When Bi2In3S7 [No. 36] is calculated with r2SCAN+rVV10, the magnetic moment is 0.00 μB per atom.
We ran r2SCAN0 on beta-Ga2O3 [C2/m] and found that its magnetic moment is 0.00 μB per atom.
We ran r2SCANh on Ag2ZnSiO4 [No. 7] and found that its magnetic moment is 0.00 μB per atom.
We ran DFT-r2SCAN on NaAlGe [No. 129] and found that its magnetic moment is 0.00 μB per atom.
When KAgZrTe3 [P21/m] is calculated with r2SCAN+rVV10, the magnetic moment is 0.00 μB per atom.
We ran DFT-r2SCAN on ScHfTi6N8 [No. 225] and found that its magnetic moment is 0.00 μB per atom.
When Co5Ni4 [No. 139] is calculated with DFT-r2SCAN, the magnetic moment is 1.31 μB per atom.
When Y2Ir9B6 [No. 191] is calculated with DFT-r2SCAN, the magnetic moment is 0.00 μB per atom.
We ran r2SCAN+rVV10 on Y3BCl3 [No. 214] and found that its magnetic moment is 0.00 μB per atom.
We ran DFT-r2SCAN on Ca4Al2Si2O11 [No. 9] and found that its magnetic moment is 0.00 μB per atom.
When Mn5Co6Si [Immm] is calculated with DFT-r2SCAN, the magnetic moment is 1.75 μB per atom.
When MnRhGe [No. 62] is calculated with DFT-r2SCAN, the magnetic moment is 1.31 μB per atom.
When Ga4SnSb2Se [No. 82] is calculated with r2SCAN+rVV10, the magnetic moment is 0.00 μB per atom.
When B4 magnesium sulfide is calculated with r2SCAN+rVV10, the magnetic moment is 0.00 μB per atom.
We ran DFT-r2SCAN on MgTe2O5 [No. 60] and found that its magnetic moment is 0.00 μB per atom.
When CaIr2O6 [No. 162] is calculated with DFT-r2SCAN (remark: the magnetic order is undecided), the magnetic moment is 0.00 μB per atom.
We ran DFT-r2SCAN on NaSrAs [No. 189] and found that its magnetic moment is 0.00 μB per atom.
We ran DFT-HSE06 on CF-type monocalcium aluminate and found that its magnetic moment is 0.00 μB per atom.
We ran DFT-r2SCAN on CsScO2 [No. 227] and found that its magnetic moment is 0.00 μB per atom.
We ran vdW-DF3-opt2 on ZrSe5 [No. 63] and found that its magnetic moment is 0.00 μB per atom.
When HfCoSn [No. 189] is calculated with DFT-r2SCAN, the magnetic moment is 0.00 μB per atom.
When Ba3FeNb2O9 [C2/m] is calculated with r2SCAN+U, the magnetic moment is 0.00 μB per atom.
When Sr2PtSi3 [No. 191] is calculated with DFT-r2SCAN, the magnetic moment is 0.00 μB per atom.
We ran r2SCAN+rVV10 on AgMg2AlS4 [No. 31] and found that its magnetic moment is 0.00 μB per atom.